formula & symmetry & case & functional & remark & result \\
\hline
HfZrNbS6 & P312 & sheet, 2 layers & vdW-DF3-opt2 & - & density of states N(E) averaged over approximately E$_F$ ± 0.2 eV 0.503 states/eV per atom \\
Zn3In2Se6 & R3 & Pb substituting for In (site 2 of 2), 1 in 6 & PBEsol & doubtful & substitution energy E$_{sub}$ 1.20 eV \\
Ta2IrAl3 & P63/mmc & (10-10) surface, 8.9 Å film & HSEsol+SOC & - & calculated E$_{gap}$ 0.00 eV \\
Br2 I2 In2 Sn1 & P-1, triclinic & - & EV93 & - & calculated maximum bandgap in the neighbourhood of the Fermi energy 1.387 eV; calculated E$_{gap}$ (HOMO-LUMO) 1.387 eV \\
ordered BeMg$_2$Te$_{1.5}$SeS$_{0.5}$ & Cm, monoclinic & - & r2SCAN & - & average volume per atom 25.8 Å³/atom \\
phenacite-type Ge$_3$N$_4$ & - & - & HSE06 & - & average volume per atom 12.2 Å³/atom \\
ordered Zr$_{0.75}$Ti$_{0.25}$NiGe & P-43m, cubic & - & r2SCAN+rVV10 & - & hole effective mass (harmonic mean over directions) 0.600 m0; formation energy referenced to the F-43m phases of TiNiGe and ZrNiGe 14.60 meV atom⁻¹ \\
Al1 Mg2 Pd5 & Pbam, orthorhombic & (100) surface plane, d$_{slab}$ = 10.8 Å & vdW-DF2 & - & work function 4.46 eV \\
Co2 Ge4 Nb1 Ni2 W3 & Pm, monoclinic & - & rMS-RPBEl & doubtful: it includes the strain energy of another functional's geometry & formation energy referenced to the Pm phases of NbW$_3$Ni$_4$Ge$_4$ and NbW$_3$Co$_4$Ge$_4$ 12.14 meV atom⁻¹ \\
Ca1 N1 O2 Ta1 & I4/mcm, tetragonal & - & r2SCAN & - & average volume per atom 12.2 Å³/atom \\
As1 Sn1 & - & slab cut parallel to the (10-10) plane, roughly 10 angstroms thick & r2SCAN & doubtful & density of states N(E) averaged over approximately E$_F$ ± 0.2 eV 0.391 states/eV per atom \\
Au4 In1 Mg1 Sc2 & R-3m, rhombohedral & $\mathrm{V_{In}}^{0}$ defect, supercell size: 32 atoms, reference: pure elements & rev-vdW-DF2 & doubtful: it includes the strain energy of another functional's geometry & defect formation energy 1.67 eV \\